Calculated properties

formula, case, theory, remark, result
bare anatase TiO2(101), "ordered monolayer of C6H6O (R-OH → RO* + H*, R = phenyl, H* on a surface anion), 3.45 molecules per nm², 2 per cell", optB88-vdW on rev-vdW-DF2 geometries, this kind of calculation missed its lab check; such changes were mostly too negative, "change in work function on coating (the step in the vacuum level, with no band bending) -1.17 eV"
"bare θ-TaN(0001), ending in Ta", "ordered monolayer of the phosphonic acid C4H11O3P (R-PO(OH)2 → RPO3H* + ½ H2, R = butyl), 3.36 molecules per nm², 1 per cell", rev-vdW-DF2, "this kind of calculation missed its lab check; such changes were mostly too negative; a packing that reacted further is lower, so the layer may not last", change in work function on coating -2.94 eV
clean rutile GeO₂ (110) surface, "ordered monolayer of C6H6O (R-OH → RO* + H*, R = phenyl, H* on a surface anion), 1-molecule cell, 2.8 molecules/nm²", rev-vdW-DF2, this kind of calculation missed its lab check; sensitive to the slab's thickness; such changes were mostly too negative, "change in work function on coating (the step in the vacuum level, with no band bending) -1.16 eV"
"fully OH-capped 4H-SiC(0001) surface, one OH per topmost Si", "ordered monolayer of the aminosilane C8H21NSi (O-H* + R-SiMe2(NMe2) → O-SiMe2R* + HNMe2, R = butyl), 1-molecule cell, 3.05 molecules/nm²", optB88-vdW on rev-vdW-DF2 geometries, "this kind of calculation missed its lab check; on the hexagonally stacked one of this polytype's two terraces; such changes were mostly too negative; the uncoated slab has two close forms, which differ in work function; the reference surface relaxed to a lower form", "change in work function on coating (the step in the vacuum level, with no band bending) -0.25 eV"
bare Rh(111) surface, "ordered monolayer of the thiol C12H10S (R-SH → RS* + ½ H2, R = biphenyl-4-yl), 1-molecule cell, 3.22 molecules/nm²", BEEF-vdW on rev-vdW-DF2 geometries, this kind of calculation missed its lab check; such changes were mostly too negative, change in work function on coating -1.34 eV
pristine NiAl(110), "ordered monolayer of the carboxylic acid C13H23F3O2 (R-COOH → RCOO* + ½ H2, R = 12,12,12-trifluorododecyl), 1-molecule cell, 2.89 molecules/nm²", rev-vdW-DF2, this kind of calculation missed its lab check; such changes were mostly too negative, change in work function on coating -1.08 eV
bare TiN(100), "ordered monolayer of the carboxylic acid C7H5F9O2 (R-COOH → RCOO* + ½ H2, R = 1H,1H,2H,2H-perfluorohexyl), 3.74 molecules per nm², 2 per cell", rev-vdW-DF2, this kind of calculation missed its lab check; such changes were mostly too negative, change in work function on coating 2.15 eV
bare Pt(111) surface, "ordered monolayer of the amine C6H7N (R-NH2 → RNH2*, R = phenyl), 2-molecule cell, 4.28 molecules/nm²", r2SCAN+rVV10 on rev-vdW-DF2 geometries, this kind of calculation missed its lab check; such changes were mostly too negative; not every molecule is bonded to the surface, change in work function on coating -2.04 eV
"bare WC(0001), ending in W", "ordered monolayer of the phosphonic acid C10H6F17O3P (R-PO(OH)2 → RPO3H* + ½ H2, R = 1H,1H,2H,2H-perfluorodecyl), 1-molecule cell, 3.42 molecules/nm²", r2SCAN+rVV10 on rev-vdW-DF2 geometries, this kind of calculation missed its lab check; such changes were mostly too negative, change in work function on coating -0.89 eV
bare Mo(110) surface, "ordered monolayer of the phosphonic acid C7H9O3P (R-PO(OH)2 → RPO3H* + ½ H2, R = benzyl), 1-molecule cell, 3.58 molecules/nm²", optB88-vdW on rev-vdW-DF2 geometries, this kind of calculation missed its lab check; such changes were mostly too negative; noisy by about 0.05 eV, change in work function on coating -2.16 eV
bare Ti(0001) surface, "ordered monolayer of the phosphonic acid C10H6F17O3P (R-PO(OH)2 → RPO3H* + ½ H2, R = 1H,1H,2H,2H-perfluorodecyl), 1-molecule cell, 2.25 molecules/nm²", r2SCAN+rVV10 on rev-vdW-DF2 geometries, "this kind of calculation missed its lab check; r2SCAN+rVV10's magnetism here may be an artefact; such changes were mostly too negative; without spin, though the layer may be magnetic", change in work function on coating -1.01 eV
bare Ag(111) surface, "ordered monolayer of the amine C4H11N (R-NH2 → RNH2*, R = butyl), 2-molecule cell, 5.56 molecules/nm²", BEEF-vdW on rev-vdW-DF2 geometries, this kind of calculation missed its lab check; such changes were mostly too negative; not every molecule is bonded to the surface, change in work function on coating -1.73 eV